First-principles data

formula, case, functional, remark, Bader charge of C (ground state) [e], "Bader charge of C (with the core hole, counting its charge) [e]", adsorbate's gain of Bader electrons with the core hole (which overstates the charge transfer), range of the initial-state C 1s shifts over the like atoms (highest less lowest) [eV]
α-cristobalite SiO2(101) surface with 4.9 single silanol groups per nm², "C atom (in C8H24N4Ta; bonded to 3 H and N; one of 8 alike) of the adsorbed product of the step O-H* + Ta(NMe2)5 → O-Ta(NMe2)4* + HNMe2, at a coverage of 0.61/nm²", r2SCAN on r2SCAN+rVV10 geometries, the product may have lower forms, 0.34, -0.73, 0.08, 0.47